First-principles data

cubic CuPd in Pm-3m, cleavage along the (111) plane by r²SCAN (remark: this method missed its lab check; leaves out plastic flow and lattice trapping) => minimum Griffith mode-I fracture toughness over crack-front directions 0.78 MPa m^0.5, highest mode-I Griffith critical stress intensity KG among all crack-front directions 0.83 MPa m^0.5
orthorhombic HfSi2 in Cmcm, cleavage along the (100) plane, C49 structure, axes c < a < b by r²SCAN (remark: this method missed its lab check; r2SCAN probably overstates the clean faces' magnetism; leaves out plastic flow and lattice trapping) => minimum Griffith mode-I fracture toughness over crack-front directions 0.97 MPa m^0.5, highest mode-I Griffith critical stress intensity KG among all crack-front directions 1.01 MPa m^0.5
hexagonal Mg in P63/mmc, cleavage along the (0001) plane by r²SCAN (remark: this method missed its lab check; leaves out plastic flow and lattice trapping) => mode I Griffith fracture toughness 0.282 MPa m^0.5
hexagonal Ti5Si3 in P63/mcm, cleavage along the (0001) plane, Mn5Si3-type structure by r²SCAN (remark: this method missed its lab check; r2SCAN probably overstates the clean faces' magnetism; leaves out plastic flow and lattice trapping) => minimum Griffith mode-I fracture toughness over crack-front directions 1.03 MPa m^0.5, highest mode-I Griffith critical stress intensity KG among all crack-front directions 1.04 MPa m^0.5